First-principles data

amorphous In-Ga oxide (In:Ga = 1:5), Ga atom (bonded to 5 O at 1.86 to 2.17 Å), defect-free, quenched sample 4
functional: DFT (r2SCAN)
remark: such values missed their lab check; a learned potential made the glass
C_Q (e²qQ/h) of ⁷¹Ga: 34.3 MHz
asymmetry parameter η of the electric field gradient tensor: 0.77